First-principles data

According to PET-OMat-S (machine-learned potential), hafnium substituting for zirconium (Hf_Zr) (site 4 of 4) in VZr4CN4 (Cm) (1 out of 12) has a substitution energy E_sub of 0.0 eV.
At the r²SCAN level, zirconium substituting for tantalum (Zr_Ta) (next to 3 Nb and 5 W) in W8NbTa3 (P3m1) (1 out of 12) shows a substitution energy E_sub of 0.8 eV.
According to sX-LDA, an atomically thin sheet of AsP5 (remark: doubtful) has an IP of 5.5 eV.
According to SOGGA, the (010) surface of ScAlTa2O8 (Cmmm) (10.1 Å film) has an IP of 6.9 eV.
At the TASK level, Rh substituting for Se in β-InSe (P63/mmc) (1 in 16) (remark: doubtful: the moment doesn't fit the electron count, so bands are partly filled on this k-mesh) shows a total spin moment ms of the cell of 0.558 Bohr magnetons and a maximum local spin moment of 0.098 Bohr magnetons.
At the r²SCAN level, CdBa2P2(1 0 0) surface (Cmc21) (8.9 Å thick) shows a conduction band minimum below the vacuum level of 2.3 eV.
According to PBEsol, selenium substituting for nitrogen (Se_N) in Al6C3N2 (R-3m) (1 out of 8) has a substitution energy E_sub of 3.0 eV.
At the HSEsol level, MnCrY2O6 (P21/c) (remark: not the ground state) shows a maximum local spin moment of 3.448 Bohr magnetons.
At the HISS level, CdSbP(1 0 0) surface (C2) (8.8 Å thick) shows a calculated band gap of 1.3 eV.
At the r²SCAN level, Sr substituting for Cs in Cs2CaCd2Te4 (P-1) (1 in 8) shows a cell length a of 4.736 Å, a b of 8.798 Å, a lattice constant c of 9.011 Å, a mean dopant–neighbour distance over the 10 closest atoms of 3.912 Å and a volume change per atom of -1.588 %.
As measured, undoped CdO (phase not stated) has a band gap of 0.84 eV (indirect). At the HSE06 level, Cl substituting for O in CdO (I4/mcm) (1 in 16) shows a calculated maximum bandgap in the neighbourhood of the Fermi energy of 0.919 eV and a calculated energy separation between the highest filled and lowest empty states of 0.000 eV.
At the HSE06 level, Al4InAs3Sb2(0 1 0) surface (Imm2) (4.2 Å thick) shows a calculated band gap of 2.0 eV.
At the PBEsol level, stillwellite-type strontium borophosphate shows an E_form of -2.8 eV atom⁻¹.
At the optB88-vdW level, tin substituting for magnesium (Sn_Mg) in Pd2Mg4Ca (P42/mnm) (1 out of 16) (remark: doubtful: it includes the strain energy of another functional's geometry) shows a substitution energy E_sub of -0.1 eV.
According to r²SCAN, a neutral gallium-site vacancy (V_Ga) (next to 1 N) in AlGa5N3P3 (Cm) (36-atom cell, chemical potentials of the pure elements) has a ΔEf of 3.6 eV.
At the HSE06 level, iridium at a substitutional site (Ir_Ti) in alpha-titanium (1 out of 36) shows a substitution energy E_sub of -1.1 eV.